Simulation summary

| Crystal | Space group | System | Method | Remark | Result |
|---|---|---|---|---|---|
| AlGaO5Si | Cmc2_1, orthorhombic | - | BEEF-vdW | - | m_e* 0.43 m₀ |
| CuScZr4 | P4/mmm, tetragonal | (110) slab, t_film = 8.9 Å | GGA-PBEsol | - | density of states N(E) averaged over approximately E_F ± 0.2 eV 1.445 states/eV per atom |
| AgIn2PSe2 | I-4m2 | - | GW (G0W0@r²SCAN) | - | calculated smallest direct gap 0.677 eV |
| B4NiPd7 | Cm, monoclinic | - | GGA-PBEsol | - | density of states N(E) averaged over approximately E_F ± 0.4 eV 0.284 states/eV per atom |
| AlCNbW | P-3m1, trigonal | neutral Al(Nb), vs. pure elements, 32 atoms/cell | r²SCAN+rVV10 | doubtful: it includes the strain energy of another functional's geometry | energy of formation 1.64 eV |
| Ca6O8Ru | Fm-3m, cubic | Ir(Ru), 1/4 substitution | GGA-PBEsol | - | density of states N(E) averaged over approximately E_F ± 0.4 eV 0.294 states/eV per atom; spin polarization near E_F -64.90 %; total spin moment m_s of the cell 6.997 μ_B; highest spin magnetic moment among all atomic sites 1.351 μ_B |
| Ac2BrILa4O8 | I4/mmm, tetragonal | - | MS0 | doubtful: it includes the strain energy of another functional's geometry | AcLa2O4I–AcLa2O4Br mixing energy (P4/mmm endmembers as reference) 0.707 meV per atom |
| IrRuSi2Y | I-4m2, tetragonal | neutral v(Y), 25-site supercell | HSE | - | density of states N(E) averaged over approximately E_F ± 0.4 eV 0.307 states/eV per atom |